Calculated properties

crystal; space group; case; functional; remark; result
rhombohedral YOF; -; boron atom occupying an oxygen lattice site; r2SCAN with HSE06 band edges; "an unsure finite-size correction; the host's gap may be too narrow"; "(2−/3−) level relative to the valence band maximum 5.73 eV; (2−/3−) level's depth below the conduction band minimum 0.91 eV"
β-Si3N4; -; complex formed by a missing nitrogen atom and a boron atom occupying a silicon lattice site, in its lowest form at each charge; hybrid DFT (HSE06); not checked against measurements; "(2+/0) level relative to the valence band maximum 1.14 eV; pressure coefficient of ε(+2/0) − E_V -26 meV/GPa; pressure coefficient of E_C − ε(+2/0) 40 meV/GPa"
HfO2; Pca21; Ta on Hf's site; r2SCAN with HSE06 band edges; "spin-orbit coupling matters here, and is left out; less sure for a partly filled d or f shell; an unsure finite-size correction; the host's gap may be too narrow; this method missed its lab check"; "(3−/5−) level relative to the valence band maximum 5.51 eV; (3−/5−) level's depth below the conduction band minimum 0.57 eV"
ScAl7N8; Cm; interstitial B, an ordered alloy; hybrid DFT (HSE06); "a lower state may be missing; the host's gap may be too narrow; this method missed its lab check"; "(−/2−) level relative to the valence band maximum 4.51 eV; (−/2−) level's depth below the conduction band minimum 0.86 eV; (2−/3−) level relative to the valence band maximum 4.99 eV; (2−/3−) level's depth below the conduction band minimum 0.39 eV"